First-principles data

Task: estimate the PET-OMAD-S (machine-learned potential) result for cubic RuGa in No. 221 (constrained to the RuSi lattice).
Answer: v_L (polycrystal) 6.389 km/s, v_t (polycrystal) 3.251 km/s and elastic-constant Debye temperature T_D 469.8 K

Task: estimate the SevenNet-0 (machine-learned potential) result for cubic HgTe in No. 216.
Answer: v_L (polycrystal) 2.446 km/s, v_t (polycrystal) 1.077 km/s and elastic-constant Debye temperature T_D 108.6 K
Measurements on HgTe (F-43m) find a longitudinal speed of sound of 2.76 km/s (298 K) and a Debye temperature of 147.5 K (calorimetric, limit T to 0 K).

Q: What does PET-MAD-S 1.6 (machine-learned potential) give for Pt3Al in Pm-3m?
A: The v_L (polycrystal) is 4.408 km/s, the v_t (polycrystal) is 2.300 km/s and the elastic-constant Debye temperature T_D is 312.1 K.

Q: What does CHGNet 0.3.0 (machine-learned potential) give for rock-salt ScN in No. 225?
A: The v_L (polycrystal) is 7.844 km/s, the v_t (polycrystal) is 3.974 km/s and the elastic-constant Debye temperature T_D is 586.5 K.
When ScN (Fm-3m) is measured, the Debye temperature is 721 K.

Task: estimate the MACE-MPA-0 (machine-learned potential) result for cubic NiLiF3 in No. 221.
Answer: v_L (polycrystal) 6.779 km/s, v_t (polycrystal) 3.559 km/s and elastic-constant Debye temperature T_D 510.1 K

Task: estimate the PBEsol result for B1 LaAs.
Answer: v_L (polycrystal) 4.585 km/s, v_t (polycrystal) 2.659 km/s and elastic-constant Debye temperature T_D 285.9 K

Q: What does MACE-MPA-0 (machine-learned potential) give for cubic ZrO2 in Fm-3m?
A: The v_L (polycrystal) is 7.554 km/s, the v_t (polycrystal) is 3.707 km/s and the elastic-constant Debye temperature T_D is 550.1 K.
When ZrO2 (phase not stated) is measured, the longitudinal speed of sound is 7020 m/s (ceramic, sample density 5.70 g/cm3) and the transverse speed of sound is 3660 m/s, or 3.66 km/s (ceramic, sample density 5.70 g/cm3).

Q: What does PBE give for hcp Ir in P63/mmc?
A: The v_L (polycrystal) is 4.922 km/s, the v_t (polycrystal) is 2.530 km/s and the elastic-constant Debye temperature T_D is 345.2 K.
Experiment gives Ir (Fm-3m) a Debye temperature of 420 K (calorimetric, limit T to 0 K). Experiment gives Ir (cubic, Fm-3m) a longitudinal speed of sound of 5.416 km/s (0 K). Experiment gives Ir (fcc, Fm-3m) a transverse speed of sound of 3050 m/s, or 3.05 km/s.

Task: estimate the PET-OMat-S (machine-learned potential) result for skutterudite IrAs3.
Answer: v_L (polycrystal) 4.989 km/s, v_t (polycrystal) 2.928 km/s and elastic-constant Debye temperature T_D 356.5 K

Q: What does MACE-MPA-0 (machine-learned potential) give for L12 TiZn3?
A: The v_L (polycrystal) is 5.485 km/s, the v_t (polycrystal) is 3.060 km/s and the elastic-constant Debye temperature T_D is 409.7 K.

Q: What does SevenNet-0 (machine-learned potential) give for rock-salt ZrP?
A: The v_L (polycrystal) is 6.387 km/s, the v_t (polycrystal) is 3.279 km/s and the elastic-constant Debye temperature T_D is 412.4 K.

Task: estimate the PET-OMat-S (machine-learned potential) result for C15 CaIr2 in Fd-3m.
Answer: v_L (polycrystal) 4.381 km/s, v_t (polycrystal) 2.186 km/s and elastic-constant Debye temperature T_D 278.0 K